First-principles data

Within LDA, PtN2O2 (R-3m) (at 3 GPa) (remark: without LO-TO splitting) is found to have a highest Γ-point phonon frequency of 2319 cm^-1.
CdPb3Se3Te (R3m) was studied in HSE06 (remark: without LO-TO splitting), where its highest Γ-point phonon frequency equals 172 cm^-1.
Within LDA, Sc2VAlN (P4/mmm) is found to have a formation energy of -1.07 eV atom⁻¹.
TiWS2Te2 (P3m1) was studied in r²SCAN+D3(BJ), where its average volume per atom equals 22.3 Å3/atom.
SrCa2TeSe2 (Cm) was studied in GGA-PBEsol (remark: doubtful: it relaxed to a cell whose proportions differ from the given one's by over 8%), where its hole eff. mass (directional harmonic avg.) equals 0.369 m0, its modulus of rigidity (Hill average) equals 28.84 GPa, its polycrystalline Young's modulus (Hill) equals 71.31 GPa, its highest zone-center phonon frequency of the computed cell equals 244.4 cm^-1, its ΔE_mix vs. P-3m1 SrCa2Te3 and P-3m1 SrCa2Se3 equals 22.73 meV/atom and its isotropic Poisson ratio (VRH) equals 0.236.
Within GGA-PBEsol, Pd7Cu (Fm-3m) is found to have an average volume per atom of 14.2 Å3/atom.
MgZrZn (P4/nmm) (+3.6% biaxial strain in the (001) plane) was studied in HSE12s, where its computed band gap equals 0.00 eV.
Within optPBE-vdW, Ca2AuMg (P4/mmm) is found to have a lowest zone-center optical phonon frequency (negative if imaginary) of 34.39 cm^-1.
Within GGA-PBEsol, Na3CuCl4 (I-42m) is found to have a static εr of 4.4.
MgCuAl (Imma) (at 15 GPa) was studied in HSE06 (remark: without LO-TO splitting), where its highest Γ-point phonon frequency equals 526 cm^-1.
In2GaAlN4 (P3m1) was studied in r²SCAN (remark: without LO-TO splitting), where its highest Γ-point phonon frequency equals 767 cm^-1.
Ni3C (R-3c) (+2.4% biaxial strain in the (0001) plane) was studied in MS0, where its average volume per atom equals 9.7 Å3/atom.
SnSi3 (R-3m) (+3% biaxial strain in the (0001) plane) was studied in GGA-PBEsol, where its lowest zone-center optical phonon frequency (negative if imaginary) equals 48.36 cm^-1.
Pb2Hg2ZnS5 (I-4m2) (on the lattice of Cd2Hg2ZnS5) was studied in r²SCAN, where its mean distance to the closest neighbouring atom equals 2.477 angstrom and its avg. NN distance at the Pb site (4 neighbors) equals 2.702 angstrom.
Within r²SCAN, SrHgSi (P63/mmc) (+0.8% uniaxial strain along [0001]) is found to have a lowest zone-center optical phonon frequency (negative if imaginary) of 50.51 cm^-1.
TaCu3Zn2 (P4/mmm) was studied in SG4, where its average volume per atom equals 13.1 Å3/atom.